DFT results

Calculations on WMoSeS3 [P-6m2, hexagonal] with r2SCAN+rVV10 yield a conduction-band density-of-states effective mass of 1.3 m₀, an effective conduction band density of states (300 K) of 3.7e+19 per cm³, a gap to the next-higher conduction band of 0.35 eV, a m_h* of 0.78 m₀, a m*_DOS,h of 0.76 m₀ and a N_v at room temperature of 1.7e+19 per cm³.
With r2SCAN, we obtain for VPt9Al2 [P4/mmm, tetragonal] a formation energy of -0.67 eV atom⁻¹.
Calculations on silinaite (NaLiSi2O5·2H2O) with HSE06 yield a calculated E_gap of 6.89 eV.
With r2SCAN, we obtain for AgHfTeO6 [C2/c, monoclinic] an Ag-site V_zz of -8.30 ×10²¹ V/m², an asymmetry parameter of the electric field gradient at Ag of 0.47, a Hf-site V_zz of 31.2 ×10²¹ V/m², an asymmetry parameter of the electric field gradient at Hf of 0.46, a Hf NQCC (absolute value) of 2543 MHz and a highest pure quadrupole resonance frequency of hafnium of 533 MHz.